{"compound": "PdPt5Cu4", "space_group": "P2/m, No. 10", "method": "DFT (r2SCAN)", "remark": "doubtful: it includes the strain energy of another functional's geometry", "energy of mixing from Pt3Cu2 and Pd3Cu2 in the R-3m structure [meV/atom]": -19.67}